{"compound": "bare W(110)", "system": "HfI4 adsorbed on a full inhibitor layer of pyridine (bound by pyridine → C5H4N* + ½ H2; 4.7 per nm²), less one molecule per cell,, 1.48 nm² cell", "method": "transition-state theory on optB88-vdW//r2SCAN+rVV10", "remark": "not checked against measurements; it binds more strongly between the inhibitors; with estimated vibrations", "log10 k_des (k_des in s⁻¹) for desorption of the intact molecule at 250 °C": 9.6, "log10 k_des (k_des in s⁻¹) for desorption of the intact molecule at 350 °C": 11.1}